First-principles data

At the DFT-r2SCAN level, the (111) surface of Ti4ZnGa3 (Fmmm) (ending in Zn over Ti) shows an E$_{vac}$ − E$_{F}$ of 4.26 eV.
At the DFT-r2SCAN level, the UNi$_{4}$Sn (110) surface (F$\bar{4}$3m) (a half-occupied layer of Ni termination above UNi$_{2}$Sn) shows an E$_{vac}$ − E$_{F}$ of 4.18 eV.